Simulation summary

compound  system  theory  remark  result
a free-standing (111) film of 5 cation layers cut from monoclinic (P21/c) Hf0.5Zr0.5O2  Hf and Zr in alternate planes, with 2 H2O taken up on each face per 49 Å² cell  r²SCAN+rVV10  not checked against measurements; sensitive to the arrangement of H  mean bond distance of OH attached to 1 cation on the side with the lower vacuum level 2.08 angstrom; mean q_Bader of OH bound to 1 cation (face with lower E_vac) -0.68 e; avg. bond length of OH bound to 2 cations (lower-E_vac face) 2.12 angstrom; average Bader charge of OH bridging 2 cations on the termination with the lower vacuum level -0.67 e; mean bond distance of H2O attached to 1 cation on the side with the lower vacuum level 2.20 angstrom; mean q_Bader of H2O bound to 1 cation (face with lower E_vac) 0.00 e
a free-standing (001) film of 6 cation layers cut from antipolar orthorhombic (Pbca) ZrO2  indexed on a 10.1 × 5.3 × 5.1 Å cell, with 2 H2O taken up on each face per 53 Å² cell  r²SCAN+rVV10  not checked against measurements  ⟨dM–OH⟩ for 1-coordinate surface OH 2.03 angstrom; mean Bader charge of surface μ_1-OH -0.68 e; mean metal–ligand bond length of surface OH species attached to 2 metal centres 2.21 angstrom; mean Bader charge of surface μ_2-OH -0.70 e
polar o-phase (Pca21) HfO2 (111) film with 5 layers of metal ions and vacuum on both sides  polar axis along c, 1 H2O adsorbed on each surface per 45 Å² cell  r²SCAN+rVV10  not checked against measurements  average length of the bond from OH to its 1 coordinating metal ion at the negative polar termination 2.01 angstrom; avg. Bader partial charge of OH (bound to 1 cation, negative polar surface) -0.64 e; ⟨d(M–OH)⟩ for μ_2-OH on the P− face 2.12 angstrom; mean Bader charge of μ_2-OH on the face at the negative end of the polarization -0.67 e